Simulation summary

With LDA, we obtain for Al4InP2As3 in #160 (remark: doubtful: it includes the strain energy of another functional's geometry) a formation energy from the elements of -0.43 eV atom⁻¹.

With r²SCAN, we obtain for CaLaYAg in P4mm a formation energy from the elements of -0.12 eV atom⁻¹.

With HSE, we obtain for Mo4TiNb in #156 a formation energy from the elements of -0.07 eV atom⁻¹.

Calculations on SnMgSeTe in P63mc with r2SCAN+rVV10 yield a formation energy from the elements of -0.72 eV atom⁻¹.

Calculations on CdLiAs in #166 with rVV10 yield a formation energy from the elements of -0.31 eV atom⁻¹.

Calculations on Al2CuCo in #123 with HSE (remark: doubtful: it includes the strain energy of another functional's geometry) yield a formation energy from the elements of -0.27 eV atom⁻¹.

Calculations on MgPb4S5 in #166 with HSE yield a formation energy from the elements of -0.73 eV atom⁻¹.

With r2SCAN+D3(BJ), we obtain for CdCaRb2F6 in #225 a formation energy from the elements of -3.25 eV atom⁻¹.

Calculations on Au2GeSSe2 in #36 with PET-OMat-S (machine-learned potential) (remark: doubtful: it relaxed to a cell whose proportions differ from the given one's by over 8%) yield a formation energy from the elements of -0.18 eV atom⁻¹.

Calculations on ZnAuPtTi in #119 with vdW-DF yield a formation energy from the elements of -0.58 eV atom⁻¹.

With HSE, we obtain for WZr2Si6 in #21 (remark: doubtful: it includes the strain energy of another functional's geometry) a formation energy from the elements of -0.48 eV atom⁻¹.

With r²SCAN, we obtain for ZnAg2Ca3 in #65 a formation energy from the elements of -0.25 eV atom⁻¹.

Calculations on La2NiPd in P4/mmm with r²SCAN yield a formation energy from the elements of -0.47 eV atom⁻¹.

Calculations on HfTiNi6 in Cmmm with r²SCAN yield a formation energy from the elements of -0.39 eV atom⁻¹.

With N12, we obtain for NiPt2Nb in #119 a formation energy from the elements of -0.56 eV atom⁻¹.

Calculations on ordered Zr0.5Ti0.5Si in #31 with LAK (remark: doubtful: it includes the strain energy of another functional's geometry) yield a formation energy from the elements of -0.79 eV atom⁻¹.

With r2SCAN+SOC, we obtain for Ca3Ag2Ga in P4/mmm a formation energy from the elements of -0.35 eV atom⁻¹.

With HSE, we obtain for VScN2 in #166 a formation energy from the elements of -1.54 eV atom⁻¹.

With SCAN+rVV10, we obtain for RhYS in #216 a formation energy from the elements of -1.16 eV atom⁻¹.

Calculations on Na2In4I3Cl3 in C2 with GGA-PBEsol yield a formation energy from the elements of -0.98 eV atom⁻¹.

With GGA-PBEsol, we obtain for potassium hexafluorotantalate in #225 a formation energy from the elements of -3.27 eV atom⁻¹.

Calculations on PtAu5 in Cmmm with BLYP (remark: doubtful: it includes the strain energy of another functional's geometry) yield a formation energy from the elements of 0.09 eV atom⁻¹.

Calculations on SnGe4C in P3m1 with r²SCAN yield a formation energy from the elements of 0.54 eV atom⁻¹.

With r²SCAN, we obtain for HgAg2SiSe4 in #31 a formation energy from the elements of -0.33 eV atom⁻¹.

Calculations on NbLu6O12 in #148 with MACE-MPA-0 (machine-learned potential) yield a formation energy from the elements of -3.58 eV atom⁻¹.

Calculations on Sn2Ni3Au2 in #166 with r2SCAN+rVV10 yield a formation energy from the elements of -0.07 eV atom⁻¹.

Calculations on InAgSe2O8 in #12 with GAM yield a formation energy from the elements of -0.70 eV atom⁻¹.

Calculations on Ga2Cd3MgCa6 in #107 with r²SCAN yield a formation energy from the elements of -0.36 eV atom⁻¹.

Calculations on Al2BP2As in #119 with LDA (remark: doubtful: it includes the strain energy of another functional's geometry) yield a formation energy from the elements of -0.25 eV atom⁻¹.

Calculations on In5CoY in #123 with AM05 yield a formation energy from the elements of -0.31 eV atom⁻¹.

Calculations on La3C2 in #164 with MS-B86bl yield a formation energy from the elements of -0.14 eV atom⁻¹.

Calculations on CuRb2KO2 in #139 with LAK (remark: doubtful: it includes the strain energy of another functional's geometry) yield a formation energy from the elements of -1.20 eV atom⁻¹.